Calculated properties

r²SCAN run on Cu4Hf3Ni2 (#189) finished: optical dielectric constant (real part, 633 nm) = -0.30, ε_2 at 633 nm = 16
r²SCAN run on AuLa6RhRu2 (#146) finished: optical dielectric constant (real part, 633 nm) = 1.3, ε_2 at 633 nm = 20
r²SCAN+rVV10 run on BiGeSr (#63) finished: optical dielectric constant (real part, 633 nm) = -3.4, ε_2 at 633 nm = 12
r²SCAN run on Na2Au3TlAs2 (R-3m) finished: optical dielectric constant (real part, 633 nm) = 5.4, ε_2 at 633 nm = 18
r²SCAN run on Ag6P5Sr2 (#139) finished: optical dielectric constant (real part, 633 nm) = 5.4, ε_2 at 633 nm = 8.5
r²SCAN run on Al2Au8Ga (#12) finished: optical dielectric constant (real part, 633 nm) = -12, ε_2 at 633 nm = 23
r²SCAN run on GeMg2Pt3 (#194) finished: optical dielectric constant (real part, 633 nm) = -3.0, ε_2 at 633 nm = 19
r²SCAN run on AsHf4P2Sb (#187) finished: optical dielectric constant (real part, 633 nm) = 3.3, ε_2 at 633 nm = 15
r²SCAN run on AgMg2Pd5 (#139) finished: optical dielectric constant (real part, 633 nm) = -4.3, ε_2 at 633 nm = 19
r²SCAN run on IrMg4Zn (#140) finished: optical dielectric constant (real part, 633 nm) = -8.0, ε_2 at 633 nm = 14
r²SCAN run on Pd2ScZn (#225) finished: optical dielectric constant (real part, 633 nm) = -1.9, ε_2 at 633 nm = 7.3
r²SCAN run on CLa3O2 (#71) finished: optical dielectric constant (real part, 633 nm) = 0.96, ε_2 at 633 nm = 4.5
r²SCAN run on Ca2Cu3Ga4Si (#115) finished: optical dielectric constant (real part, 633 nm) = -1.6, ε_2 at 633 nm = 16
r²SCAN run on Ge2Ni2Y (#129) finished: optical dielectric constant (real part, 633 nm) = -3.9, ε_2 at 633 nm = 11
r²SCAN+rVV10 run on La6P3S2Se (#12) finished: optical dielectric constant (real part, 633 nm) = 4.3, ε_2 at 633 nm = 0.77
r²SCAN run on Ca4ScSn3 (#140) finished: optical dielectric constant (real part, 633 nm) = 11, ε_2 at 633 nm = 18
r²SCAN run on Al3La2Zn5 (#72) finished: optical dielectric constant (real part, 633 nm) = 0.34, ε_2 at 633 nm = 22
r²SCAN+rVV10 run on IrPt2Te6 (#12) finished: optical dielectric constant (real part, 633 nm) = 8.4, ε_2 at 633 nm = 17
r²SCAN run on SrAu2Sn (P63/mmc) finished: optical dielectric constant (real part, 633 nm) = -7.1, ε_2 at 633 nm = 9.7
r²SCAN run on Co2Zn (#139) finished: optical dielectric constant (real part, 633 nm) = -4.7, ε_2 at 633 nm = 16
r²SCAN run on CaGe2Ni3 (#194) finished: optical dielectric constant (real part, 633 nm) = -3.2, ε_2 at 633 nm = 12
r²SCAN run on GeNiRuZn (#47) finished: optical dielectric constant (real part, 633 nm) = -1.9, ε_2 at 633 nm = 21
r²SCAN run on Al3Au4InSr2 (#115) finished: optical dielectric constant (real part, 633 nm) = -12, ε_2 at 633 nm = 19
r²SCAN+rVV10 run on Nb2PtS2Se4 (#12) finished: optical dielectric constant (real part, 633 nm) = 12, ε_2 at 633 nm = 6.9
r²SCAN run on Ta7W (#166) finished: optical dielectric constant (real part, 633 nm) = -1.6, ε_2 at 633 nm = 9.8
r²SCAN run on LaMg4Rh (#51) finished: optical dielectric constant (real part, 633 nm) = -9.5, ε_2 at 633 nm = 14
r²SCAN run on Y3Zr4 (P63/m) finished: optical dielectric constant (real part, 633 nm) = -4.0, ε_2 at 633 nm = 23
r²SCAN+rVV10 run on AlSeSn (#166) finished: optical dielectric constant (real part, 633 nm) = 9.9, ε_2 at 633 nm = 2.4
r²SCAN run on AuNRuSr2 (#123) finished: optical dielectric constant (real part, 633 nm) = -4.3, ε_2 at 633 nm = 9.8
r²SCAN run on In5NbSc6 (#65) finished: optical dielectric constant (real part, 633 nm) = 1.1, ε_2 at 633 nm = 22
r²SCAN run on AuBa3Pt8 (#160) finished: optical dielectric constant (real part, 633 nm) = 1.5, ε_2 at 633 nm = 26
r²SCAN+rVV10 run on P2SeZr (#6) finished: optical dielectric constant (real part, 633 nm) = 12, ε_2 at 633 nm = 11